Calculated properties

With HSE06, we obtain for Ac2BeO4 in P21/c a calculated least direct gap of 5.61 eV, a calculated band gap with spin-orbit coupling of 5.52 eV, a density of 9.16 g/cm³ and an energy above competing phases of 20 meV/atom. Calculations on ScPt5Ge in P4/mmm, tetragonal with r2SCAN yield a net moment of 0.0 μB/atom. Calculations on lutetium(III) selenide in C2/m, monoclinic with r2SCAN+D4 yield a density of 7.25 g/cm³. Calculations on SnV2Br6 in P312, trigonal with r2SCAN+rVV10 yield a mean surface energy of the equilibrium shape of 0.29 J/m², a share of the equilibrium shape on its main form of face of 58 %, a flatness of the equilibrium shape of 1, an elongation of the equilibrium shape of 1.91, a sphericity of the equilibrium shape of 0.88 and a formation energy of a 5 nm particle of -1.004 eV per atom. With r2SCAN, we obtain for Ti47NiGe48 in Pm, monoclinic an energy of formation of -0.6 eV/atom. With HSE06, we obtain for Th3GeSi4 in Amm2, orthorhombic an energy of formation of -0.7 eV/atom. Calculations on Gd4O3(O2)3 in Cm, monoclinic with r2SCAN+rVV10 yield a bulk modulus of 118 GPa. With r2SCAN, we obtain for the (120) surface of Y2(CO3)3 in Amm2 a surface energy of 0.8 J/m2.